Computed values

Formula & Case & Theory & Remark & Result \\
\hline
perovskite BaTiO3 with 4 Zr for Ti in 8 formula units & one quasi-random cell, stress-free, space group Cc & HSE06 on r2SCAN+rVV10 geometries & not checked against measurements & calculated energy gap 4.2 eV \\
polar orthorhombic (Pca21) Hf0.5Zr0.5O2 with Al on 12.5% of the cation sites and Ta on 12.5% of the cation sites & stress-free, one quasi-random Hf12Zr12Al4Ta4O64 cell & DFT (PBEsol) & not checked against measurements & calculated energy gap (counting any defect levels) 3.6 eV \\